First-principles data

compound; symmetry; system; theory; remark; isotropic ¹⁷⁷Hf hyperfine coupling a [MHz]; axial ¹⁷⁷Hf hyperfine coupling b (A∥ = a + 2b) [MHz]
hafnium oxide (HfO₂); Pca2₁, #29; (F_{O}–F_{O}) defect complex, charge +1, spin 1/2, on the O site with 3 Hf at a mean 2.10 Å and the O site with 3 Hf at a mean 2.10 Å, about C1 symmetry, nucleus: Hf with 5 O at 2.05 to 2.31 Å and 2 F at 2.17 to 2.31 Å, with the most spin; DD-PBE0 on HSE06 geometries; "hardly checked against measurements for such a metal; this charge is never the stable one; the electron may be partly the host's own; the orbital term is left out, and may be large; the isotropic part lacks core polarization"; -13.8; 7.74